First-principles data

Within r2SCAN, MoZn<sub>2</sub>O<sub>5</sub> in No. 40 is found to have a net magnetization of 0.00 μ_B/atom. Fe<sub>2</sub>CN in No. 111 was studied in r2SCAN, where its D<sub>calc</sub> equals 5.35 g/cm^3, its signed distance to the hull of all other phases (positive above) equals 731 meV atom⁻¹, its atomisation energy per atom equals 4.79 eV/atom and its density of states at the Fermi energy equals 0.16 per eV per atom. AsP in No. 198 was studied in r2SCAN, where its bulk modulus K equals 40 GPa. Mn2TiSn in Fm-3m was studied in r2SCAN, where its shear modulus equals 43 GPa and its elastic modulus equals 111 GPa. Ge<sub>2</sub>C in No. 65 was studied in r2SCAN, where its volume equals 19.9 Å^3/atom. Within r²SCAN+U, ZnFe<sub>3</sub>P<sub>4</sub>O<sub>14</sub> in No. 14 is found to have a D<sub>calc</sub> of 4.05 g/cm^3 and a signed distance to the hull of all other phases (positive above) of 50 meV atom⁻¹. Within r²SCAN+U, LiCuMnSnO4 in I-4 is found to have a bulk modulus K of 89 GPa. rock-salt lead monoselenide(2 1 0) in No. 225 was studied in r2SCAN, where its E<sub>surf</sub> equals 0.30 J/m2. Within r2SCAN, BeSiO3 in R-3c is found to have a volume of 7.3 Å^3/atom. Within r2SCAN, HfZn<sub>2</sub>GeO<sub>6</sub> in No. 61 is found to have a ΔE<sub>f</sub> of -2.31 eV/atom. Fe<sub>2</sub>Mg<sub>2</sub>Se<sub>5</sub> in No. 12 was studied in r²SCAN+rVV10, where its D<sub>calc</sub> equals 4.84 g/cm^3, its signed distance to the hull of all other phases (positive above) equals 77 meV atom⁻¹, its atomisation energy per atom equals 3.78 eV/atom and its density of states at the Fermi energy equals 0.06 per eV per atom. Within r2SCAN, Ti2TcO6 in Pbcn is found to have a largest local moment of 1.65 μ_B and a spontaneous magnetization of 0.37 T.